Q: What does GGA-PBEsol give for AgGa2AsSe2 in I-4m2?
A: The elastic stiffness coefficient c44 is 28.11 GPa, the Poisson's ratio from the Hill-averaged bulk and shear moduli is 0.330, the longitudinal sound velocity v_l (polycrystalline) is 4.105 km s⁻¹, the S-wave velocity of the polycrystalline material is 2.066 km s⁻¹ and the Debye temperature from elastic constants is 239.7 K.

Task: estimate the HSE result for CsCrSe2 in No. 160.
Answer: elastic stiffness coefficient c44 24.11 GPa, highest spin moment of any atom 3.247 μ_B, Poisson's ratio from the Hill-averaged bulk and shear moduli 0.243, longitudinal sound velocity v_l (polycrystalline) 3.913 km s⁻¹, S-wave velocity of the polycrystalline material 2.279 km s⁻¹ and Debye temperature from elastic constants 252.9 K

Q: What does MACE-MPA-0 (machine-learned potential) give for Ir4Pt5 in No. 139?
A: The elastic stiffness coefficient c44 is 121.9 GPa, the Poisson's ratio from the Hill-averaged bulk and shear moduli is 0.344, the longitudinal sound velocity v_l (polycrystalline) is 4.525 km s⁻¹, the S-wave velocity of the polycrystalline material is 2.209 km s⁻¹ and the Debye temperature from elastic constants is 299.2 K.

Task: estimate the SevenNet-0 (machine-learned potential) result for Ag8In in No. 139.
Answer: elastic stiffness coefficient c44 17.23 GPa, Poisson's ratio from the Hill-averaged bulk and shear moduli 0.424, longitudinal sound velocity v_l (polycrystalline) 3.292 km s⁻¹, S-wave velocity of the polycrystalline material 1.197 km s⁻¹ and Debye temperature from elastic constants 153.1 K

Task: estimate the SevenNet-l3i5 (machine-learned potential) result for Ru2Co2CuAl5 in P4/mmm.
Answer: elastic stiffness coefficient c44 65.69 GPa, Poisson's ratio from the Hill-averaged bulk and shear moduli 0.337, longitudinal sound velocity v_l (polycrystalline) 6.011 km s⁻¹, S-wave velocity of the polycrystalline material 2.981 km s⁻¹ and Debye temperature from elastic constants 426.1 K

Task: estimate the GGA-PBEsol result for BaMnPtO6 in No. 149.
Answer: elastic stiffness coefficient c44 33.45 GPa, highest spin moment of any atom 1.697 μ_B, Poisson's ratio from the Hill-averaged bulk and shear moduli 0.336, longitudinal sound velocity v_l (polycrystalline) 4.848 km s⁻¹, S-wave velocity of the polycrystalline material 2.410 km s⁻¹ and Debye temperature from elastic constants 333.6 K

Q: What does SevenNet-l3i5 (machine-learned potential) give for CoCuSn4 in No. 166?
A: The elastic stiffness coefficient c44 is 22.02 GPa, the Poisson's ratio from the Hill-averaged bulk and shear moduli is 0.387, the longitudinal sound velocity v_l (polycrystalline) is 3.461 km s⁻¹, the S-wave velocity of the polycrystalline material is 1.484 km s⁻¹ and the Debye temperature from elastic constants is 179.6 K.

Q: What does MACE-MPA-0 (machine-learned potential) give for Sc2BiS in No. 166?
A: The elastic stiffness coefficient c44 is 55.43 GPa, the Poisson's ratio from the Hill-averaged bulk and shear moduli is 0.293, the longitudinal sound velocity v_l (polycrystalline) is 4.461 km s⁻¹, the S-wave velocity of the polycrystalline material is 2.415 km s⁻¹ and the Debye temperature from elastic constants is 286.7 K.